[HSE] sinoite (Si2N2O), N_O, charge 0, spin 1/2, about Cs symmetry, nucleus: N with 3 Si at 1.72 to 1.73 Å, 2.76 Å from the atom with the most spin, mean of 2 alike: net p spin on the atom (in its PAW sphere) = 0.021 electrons
[RPBE//r²SCAN+rVV10] hydroxylated anatase TiO2(001) with 4.7 terminal OH/nm², reaction OH* + aniline → NHPh* + H2O (surface group's replacement), surface cell area 1.28 nm² (remark: not checked against measurements; the barrier may be largely the molecule's release from another site): activation barrier (from the adsorbed state) = 1.20 eV, transition-state energy (relative to the separated reactants) = 1.39 eV, reverse barrier (from the adsorbed products) = 0.09 eV, overall barrier (largest rise from any state to a later one, desorption included) = 1.39 eV
[B2GP-PLYP-D3(BJ)//ωB97X-D3(BJ)] formation of the CCl2I⁺/H⁻ ion pair in electron collisions with free CHCl2I molecules (remark: not checked against measurements): thermochemical threshold energy at 0 K = 11.06 eV
[r²SCAN] titanium-containing [1-10] symmetric tilt boundary Σ11(113) in bcc molybdenum, solute in place of Mo, solute density per area 1.01 nm⁻²: shortest Ti-Mo distance = 2.68 Å, Bader charge of the Ti solute = 1.31 e, expansion normal to the boundary, relative to the clean one = 0.01 Å
[scalar-relativistic ωB97M-V] an isolated pair of neutral He and Ti atoms, lowest electronic state found, relative to the separate atoms (remark: not checked against measurements): interaction energy (1.2 Å apart) = 5.873 eV, interaction energy (1.3 Å apart) = 3.852 eV, interaction energy (1.4 Å apart) = 2.586 eV, interaction energy (1.5 Å apart) = 1.809 eV, interaction energy (1.6 Å apart) = 1.339 eV, interaction energy (1.8 Å apart) = 0.882 eV
[HSE06-D3(BJ) on r²SCAN+rVV10 geometries] bilayer SnSe2 in the antiparallel AbC CbA configuration, stacking written from the bottom layer up, anion sites capitalized (remark: not checked against measurements; sensitive to the layer spacing, which this method didn't relax): energy relative to AbC AcB stacking = 143.87 meV per unit cell
[RPBE on r²SCAN+rVV10 geometries] a shorted capacitor of wurtzite AlN (0001) between Nb(110) electrodes, 8 cation planes thick, bcc Nb strained to fit the film, abrupt single-domain model (remark: the same calculation in r2SCAN+rVV10 missed its lab check; includes any change in the interface's bonding): change in the electron barrier on polarization switching (pointing away from the electrode minus toward it) = -0.49 eV
[r²SCAN] hexagonal wurtzite Al0.67Sc0.33N with compensating cation and N vacancies at sublattice site fractions of 2.08% and 2.08% respectively, fully relaxed, single Al31Sc16N47 SQS: longitudinal sound speed along c at open circuit = 8.47 km/s
[transition-state theory on HSE06-D3(BJ)//r²SCAN+rVV10] model of the native oxide film on cobalt, wurtzite CoO(0001) with bridging OH at a surface density of 5.7 nm⁻², reaction MoCl5 → MoCl4* + Cl* at a full inhibitor layer of acetic acid (bound by AcOH + OH* → C2H3O2* + H2O; 5.7 per nm²), cell footprint 1.40 nm², gas pressure set to 10 Pa (remark: not checked against measurements; a higher saddle may lie on the way; from a constrained structure, not a true saddle; its electronic state is in doubt; the adsorbed precursor is ionized, so this holds only at about one per cell; the constraint may raise the top; with estimated vibrations): log10 of the rate constant of the reaction from the adsorbed state in s⁻¹ (400 °C) = -9.1
[dielectric-dependent range-separated hybrid r²SCAN] substitutional O on the S site in a freestanding puckered SnS monolayer (remark: the defect holds the carrier little better than the perfect sheet does; the same atoms are lower as another defect; such values missed their lab check): transition level above valence band (0/-2) = 2.79 eV, transition level below conduction band (0/-2) = 0.29 eV, transition level relative to the vacuum level (0/-2) = -2.88 eV
[r²SCAN] Ti at the (21-31) twin boundary in hcp Ru, substituting for Ru, 3.21 solute atoms per nm²: shortest Ti-Ru distance = 2.50 Å, Bader charge of the Ti solute = 1.46 e, expansion normal to the boundary, relative to the clean one = 0.08 Å
[transition-state theory on r²SCAN+rVV10] W(110), with half a layer of O in threefold hollows (2×1), (cyclopentadienyl)tris(dimethylamido)hafnium adsorbed, 1.13 nm² cell (remark: not checked against measurements; crowded by its periodic images): Arrhenius activation energy of molecular desorption (250 °C) = 1.84 eV, log10 of the prefactor of molecular desorption in s⁻¹ (250 °C) = 24.0, log10 of the rate constant of molecular desorption in s⁻¹ (150 °C) = 2.1, log10 of the rate constant of molecular desorption in s⁻¹ (250 °C) = 6.3, log10 of the rate constant of molecular desorption in s⁻¹ (350 °C) = 9.1, log10 of the rate constant of molecular desorption in s⁻¹ (450 °C) = 11.1
[ωB97X-D3(BJ)] gaseous SnMe2(NMe2), name: (dimethylamido)dimethyltin: Hirshfeld charge on the Sn atom = 0.38 e, Hirshfeld charge on each methyl ligand = -0.12 e, Hirshfeld charge on the dimethylamido ligand = -0.15 e, Hirshfeld spin population on the Sn atom = 0.60, Hirshfeld spin population on each methyl ligand = 0.1, Hirshfeld spin population on the dimethylamido ligand = 0.18
[r²SCAN+rVV10//rev-vdW-DF2] Ru–ligand bond scission in Ru(CH3CH(CH2)CH3)F4* giving RuF4* + CH3CH(CH2)CH3* over Al-terminated RuAl(100) (remark: this method puts whole depositions too far uphill): reaction energy (each species adsorbed separately) = -0.20 eV
[r²SCAN on rescaled PBEsol geometries] Pt in Fm-3m, no. 225, freestanding (111) thin film (t = 2.94 nm), thickness of 13 atomic planes (remark: not checked against measurements): excess energy over the bulk crystal (0 K) = 0.109 eV/atom, excess energy per nominal surface area (0 K) = 1.68 J/m²
[r²SCAN+rVV10] tetragonal (P42/nmc) HfO2 doped with 6.25 at.% Ti (cation basis), in-plane lattice fixed to the polar phase's (111) plane at -3% biaxial strain, most stable orientation of this phase, one Hf30Ti2O64 special quasirandom structure (remark: the tetragonal cell is distorted, and is tetragonal only on average): effective coordination number of Ti = 4.6, mean bond length of Ti = 1.917 Å, effective coordination number of Hf = 6.3, mean bond length of Hf = 2.117 Å, effective coordination number of O = 3.1, mean bond length of O = 2.103 Å
[B2GP-PLYP-D3(BJ)//ωB97X-D3(BJ)] the gas-phase dissociative ionization e⁻ + BH(NMe2) → B(NMe2) + H⁺ + 2 e⁻ (remark: not checked against measurements): thermochemical threshold energy at 0 K = 16.59 eV
[HSE06 ΔSCF on r²SCAN geometries] ZnO, Li_Zn–V_O center, charge +1, atom: O with 1 Li at 1.87 Å and 3 Zn at 1.93 to 1.95 Å, 1.9 Å from the defect (remark: such values missed their lab check): core-level O 1s binding-energy shift (relative to the perfect crystal) = -0.18 eV
[ωB97X-D3(BJ)] insertion reaction Si(CH3)4 + SiH2 → CH3SiH2Si(CH3)2CH3 in the gas phase: Hirshfeld charge on the less positive Si at the reaction site in the product = 0.21 e, Hirshfeld charge on the more positive Si at the reaction site in the product = 0.29 e
[PBE0-D3(BJ)] gaseous TiCl3(NHMe): shortest Ti-Cl distance (centre to ligand) = 2.185 Å, longest Ti-Cl distance (centre to ligand) = 2.197 Å, Ti-N distance (centre to ligand) = 1.829 Å, intrinsic atomic orbital charge on the central Ti = 1.24 e, Bader charge on the central Ti = 2.08 e
[optB88-vdW//rev-vdW-DF2] reaction Al(CH3CH(CH2)CH3)(CH3CH(CH3)O)* → Al(CH3CH(CH3)O)* + CH3CH(CH2)CH3* on Al-terminated γ-TiAl(110) (remark: the same calculation in rev-vdW-DF2 missed its lab check): activation barrier from the adsorbed reactant = 1.01 eV
[ωB97M-V//ωB97X-D3(BJ)] gas-phase electron-impact dissociative ionization POF3 + e⁻ → F⁺ + POF2 + 2e⁻ (remark: not checked against measurements): thermochemical threshold energy at 0 K = 23.48 eV
[LAK on r²SCAN geometries] low-density a-InGaZnO4 (ρ = 5.24 g/cm³), Ga atom (bonded to 4 O at 1.82 to 1.85 Å), undefected host, quenched structure no. 7 (remark: such values missed their lab check; a learned potential made the glass; the sign means little, as η is near 1): quadrupole coupling C_Q of ⁷¹Ga = -9.1 MHz
[rev-vdW-DF2 with HSE06 band edges] CuAu-ordered GaAlAs2 in P-4m2, interstitial Mg, an ordered alloy, with the pure elements as reservoirs (remark: a lower state may be missing; not checked against measurements): formation energy with Fermi level in mid gap = 1.35 eV, most stable charge with Fermi level in mid gap = 2 e